| Compound | Space group | System | Theory | Ordering energy from a machine-learning potential, with cells relaxed by the potential rather than by DFT [meV per atom] |
|---|---|---|---|---|
| GaAl2P3 | P3m1 | pair: Al Ga | a learned potential, in random cells that it relaxed and DFT didn't | 0.0 |